Calculated properties

Ta diffusion along the Σ5 (001) twist GB in fcc Rh was studied in r2SCAN (remark: this method missed its lab check; may depend on the cell's width), where its barrier to tantalum migration by an interstitial or interstitialcy mechanism along [310] equals 1.14 eV and its barrier to tantalum migration by an interstitial or interstitialcy mechanism along [-130] equals 1.16 eV.